## GaRbGeCl6 (P312, #149)
MACE-MPA-0 (machine-learned potential) results
formation energy per atom: -1.32 eV atom⁻¹

## ordered Cd0.5Mg0.5S0.25Se0.75 (Amm2, #38)
r²SCAN results
formation energy per atom: -1.14 eV atom⁻¹

## ordered Mg0.2Hg0.2Zn0.6S0.6Te0.4 (Cm, #8)
MACE-MPA-0+D3(BJ) (machine-learned potential) results
formation energy per atom: -0.63 eV atom⁻¹

## ordered Mg0.2Hg0.8Se0.4Te0.6 (R3m, #160)
PET-OMat-S (machine-learned potential) results
formation energy per atom: -0.30 eV atom⁻¹

## MgHgZnS3 (magnesium mercury zinc sulfide) (P3m1, #156)
PET-OMAD-S+D3(BJ) (machine-learned potential) results
formation energy per atom: -0.84 eV atom⁻¹

## ScIn2S4 (Imma)
GGA-PBEsol results
formation energy per atom: -1.02 eV atom⁻¹

## GeBi2S2Te2 (R3m, #160)
revTPSS results
remark: doubtful: it includes the strain energy of another functional's geometry
formation energy per atom: -0.26 eV atom⁻¹

## InLaOSe2 (Aem2, #39)
MS1 results
formation energy per atom: -1.90 eV atom⁻¹

## SrMgCu2Si2 (strontium magnesium copper silicide) (P-3m1, #164)
r2SCAN+SOC results
formation energy per atom: -0.31 eV atom⁻¹

## ordered Mg1.5Zn0.5TiO4 (R-3m, #166)
SevenNet-l3i5 (machine-learned potential) results
formation energy per atom: -2.69 eV atom⁻¹

## CaIr2As2 (I4/mmm)
AM05 results
formation energy per atom: -0.54 eV atom⁻¹

## ordered PbS0.5Se0.25Te0.25 (Cm, #8)
GGA-PBEsol results
formation energy per atom: -0.37 eV atom⁻¹

## TaVN (tantalum vanadium nitride) (P-3m1, #164)
LAK results
formation energy per atom: -0.86 eV atom⁻¹

## YScNb2O8 (P2)
SevenNet-l3i5+D3(BJ) (machine-learned potential) results
formation energy per atom: -3.06 eV atom⁻¹

## ScPtPd2 intermetallic (P4/mmm, #123)
AM05 results
formation energy per atom: -0.91 eV atom⁻¹

## ordered Rb0.5K0.5F (R-3m, #166)
SCAN+rVV10 results
formation energy per atom: -2.95 eV atom⁻¹

## Pt3Hg2 (P-3m1)
HSE results
formation energy per atom: 0.02 eV atom⁻¹

## ScPdF6 (scandium palladium fluoride) (P-1, #2)
r2SCAN+SOC results
formation energy per atom: -2.77 eV atom⁻¹

## V2NbCN2 (Imm2)
DFT-LDA results
remark: doubtful: it includes the strain energy of another functional's geometry
formation energy per atom: -0.98 eV atom⁻¹

## PbCuGeAs3 (P1, #1)
optB86b-vdW results
remark: doubtful: it includes the strain energy of another functional's geometry
formation energy per atom: 0.08 eV atom⁻¹

## Co2CuAl5 intermetallic (Pm, #6)
BEEF-vdW results
formation energy per atom: -0.26 eV atom⁻¹

## Hf2Nb2In intermetallic (I4/mmm, #139)
OFR2 results
formation energy per atom: -0.14 eV atom⁻¹

## WHf3O8 (tungsten hafnium oxide) (P-6m2, #187)
rSCAN results
remark: doubtful: it includes the strain energy of another functional's geometry
formation energy per atom: -2.73 eV atom⁻¹

## NiAu3 intermetallic (P6_3/mmc, #194)
revTPSS results
formation energy per atom: 0.10 eV atom⁻¹